First-principles data

We ran HSE on a (110) film of Pt2Ag3 (about 9 Å thick ({210} on the underlying cubic axes)) and found that its electron work function is 4.66 eV.
When Ti5Mo in Cmmm, no. 65 is calculated with PET-OMat-S (machine-learned potential), the formation enthalpy is -0.02 eV per atom.